First-principles data

Calculations on Hf1 N2 Zn1 in I4̄2d with r2SCAN+D3(BJ)+SOC (remark: doubtful) yield a directional harmonic mean hole mass ⟨1/m_h*⟩⁻¹ of 1.463 mₑ. With rVV10, we obtain for As1 Cl1 Te1 in P6₃mc a directional harmonic mean hole mass ⟨1/m_h*⟩⁻¹ of 0.599 mₑ, a shear modulus (VRH average) of 18.48 GPa, an isotropic Young's modulus in the Voigt–Reuss–Hill (VRH) scheme of 46.95 GPa, an elastic constant C11 of 70.43 GPa and an elastic constant C12 of 24.61 GPa. With LDA+SOC, we obtain for a sheet of Cd1 P1 S1 Se2 in C2/m (1 layer) a directional harmonic mean hole mass ⟨1/m_h*⟩⁻¹ of 0.542 mₑ. Calculations on Cd1 S1 Se1 Te1 Zn2 in I2₁2₁2₁ with r²SCAN yield a directional harmonic mean hole mass ⟨1/m_h*⟩⁻¹ of 0.415 mₑ and an energy of mixing ΔE_mix (reference states: CdZn₂STe₂ and CdZn₂SSe₂, both in space group C222) of 10.92 meV per atom. With r²SCAN, we obtain for Mg4Ge2SnSiN8 in C2 a directional harmonic mean hole mass ⟨1/m_h*⟩⁻¹ of 0.716 mₑ and an energy of mixing ΔE_mix (reference states: Mg₂GeSiN₄ and Mg₂GeSnN₄, both in space group I4̄) of 25.98 meV per atom. With GGA-PBEsol, we obtain for GaNbO4 in C2/m (remark: doubtful) a directional harmonic mean hole mass ⟨1/m_h*⟩⁻¹ of 2.386 mₑ. With GGA-PBEsol, we obtain for Ba2UMnS2O4 in I4/mmm a directional harmonic mean hole mass ⟨1/m_h*⟩⁻¹ of 1.304 mₑ, a highest zone-center phonon frequency of the computed cell of 598.1 cm^-1 and a largest local magnetic moment (spin contribution) of 4.023 μB. Calculations on Br3 Cs4 Cu1 in Cmmm with MS1 (remark: doubtful) yield a directional harmonic mean hole mass ⟨1/m_h*⟩⁻¹ of 7.474 mₑ. Calculations on Cs1 Fr3 H4 O4 in P1 with r²SCAN (remark: doubtful) yield a directional harmonic mean hole mass ⟨1/m_h*⟩⁻¹ of 2.312 mₑ. With optB86b-vdW, we obtain for CsPbCl2Br in P4/mbm a directional harmonic mean hole mass ⟨1/m_h*⟩⁻¹ of 0.267 mₑ. Calculations on Tl5InS4 in C2/m with LDA yield a directional harmonic mean hole mass ⟨1/m_h*⟩⁻¹ of 0.555 mₑ. Calculations on ScPO3 in R3m with GGA-PBEsol yield a directional harmonic mean hole mass ⟨1/m_h*⟩⁻¹ of 8.684 mₑ, a shear modulus (VRH average) of 25.40 GPa, an isotropic Young's modulus in the Voigt–Reuss–Hill (VRH) scheme of 69.80 GPa, an elastic constant C11 of 185.8 GPa, an elastic constant C12 of 123.0 GPa and an elastic constant C13 of 66.14 GPa. Calculations on S1 Se1 Te1 Y2 in Cm with r2SCAN+D3(BJ) yield a directional harmonic mean hole mass ⟨1/m_h*⟩⁻¹ of 1.200 mₑ and an energy of mixing ΔE_mix (reference states: Y₂SSe₂ and Y₂STe₂, both in space group R3m) of 15.83 meV per atom. Calculations on Cd1 Mg1 S3 Zn1 in Imm2 with GGA-PBEsol yield a directional harmonic mean hole mass ⟨1/m_h*⟩⁻¹ of 0.463 mₑ. Calculations on Pb4Cd2O4Br3Cl in P1 with LDA yield a directional harmonic mean hole mass ⟨1/m_h*⟩⁻¹ of 1.108 mₑ. Calculations on BiInSe3 in Pnma with LDA yield a directional harmonic mean hole mass ⟨1/m_h*⟩⁻¹ of 0.918 mₑ. Calculations on Ge1 S1 Se3 Zr1 in Cmc2₁ with rVV10 yield a directional harmonic mean hole mass ⟨1/m_h*⟩⁻¹ of 0.510 mₑ, a shear modulus (VRH average) of 18.08 GPa, an isotropic Young's modulus in the Voigt–Reuss–Hill (VRH) scheme of 45.37 GPa and a Poisson's ratio (Hill) of 0.254. With r2SCAN+rVV10, we obtain for a sheet of Br1 I3 Mg2 in Pm (2 layers) a directional harmonic mean hole mass ⟨1/m_h*⟩⁻¹ of 0.526 mₑ. With r²SCAN, we obtain for Al2 Ga2 Se5 Te1 in P1 (remark: doubtful) a directional harmonic mean hole mass ⟨1/m_h*⟩⁻¹ of 0.500 mₑ. Calculations on 1T-PtS₂ in P3̄m1 with r2SCAN+D3(BJ)-ATM+SOC yield a directional harmonic mean hole mass ⟨1/m_h*⟩⁻¹ of 0.619 mₑ. With r²SCAN, we obtain for Cd2 Ga1 Li1 S2 Se2 in Fmm2 a directional harmonic mean hole mass ⟨1/m_h*⟩⁻¹ of 0.453 mₑ, a shear modulus (VRH average) of 18.29 GPa, an isotropic Young's modulus in the Voigt–Reuss–Hill (VRH) scheme of 48.71 GPa, a highest zone-center phonon frequency of the computed cell of 334.9 cm^-1, a Poisson's ratio (Hill) of 0.331 and a longitudinal wave speed c_L in a polycrystal of 4.035 km/s. Calculations on a sheet of Br2 Nb1 Se2 in C2/m (2 layers) with rVV10 yield a directional harmonic mean hole mass ⟨1/m_h*⟩⁻¹ of 3.006 mₑ. Calculations on Al3 In1 Pt4 Ta4 in P4̄3m with r2SCAN+SOC (remark: doubtful) yield a directional harmonic mean hole mass ⟨1/m_h*⟩⁻¹ of 0.415 mₑ. Calculations on Rb2 Se2 Te1 in Cmc2₁ with MS0 yield a directional harmonic mean hole mass ⟨1/m_h*⟩⁻¹ of 1.279 mₑ.